Simulation summary

r²SCAN+rVV10 run on monoclinic Cs2NiP2S6 [P21/c, #14] finished: mass-specific isochoric heat capacity at 298 K = 0.414 kJ/(kg K)